Computed values

| Compound | Symmetry | System | Theory | Remark | Result |
|---|---|---|---|---|---|
| Nb$_{2}$CSi | R-3m, #166 | - | PBE | - | heat of formation -0.45 eV per atom |
| B2 PbTe | - | - | RPBE | - | density of states within about 0.4 eV of the Fermi energy 0.549 states/eV per atom |
| Mg$_{8}$S$_{4}$Se$_{3}$Te | P3m1, #156 | +0.75% biaxial strain in the (0001) plane | PBE | - | effective mass of electrons 0.23 m_0 |
| LiMnNbO$_{4}$ | P4$_{3}$22, #95 | - | LDA | not the ground state | largest atomic spin magnetic moment 4.303 μB |
| NiCo$_{2}$Se$_{4}$ | Fd-3m, #227 | on the lattice of NiCo2S4 | PBE | - | density of states within about 0.4 eV of the Fermi energy 0.330 states/eV per atom |
| hexagonal Pd2Ge | P-62m | +3% biaxial strain in the (0001) plane, other dimensions held | PET-OMAD-S (machine-learned potential) | - | elastic strain energy 28.00 meV/atom; average in-plane normal stress (+ tensile, − compressive) 9.506 GPa |
| In$_{3}$GaP$_{3}$Sb | Pm, #6 | - | PET-MAD-S 1.6 (machine-learned potential) | - | Θ$_{D}$ (elastic) 272.2 K |
| FePt3Ni2 | P2/m | +1.6% biaxial strain in the (001) plane, other dimensions held | EAM (force field) | - | elastic strain energy 9.203 meV/atom; average in-plane normal stress (+ tensile, − compressive) 7.049 GPa |